Calculated properties

ordered Mo0.5W0.5N (No. 187), 4 + 4 superlattice by PBEsol -> theoretical band gap 0.0 eV